Simulation summary

## In₂(CO₃)₃ [R32]
r²SCAN results
computed energy gap: 3.98 eV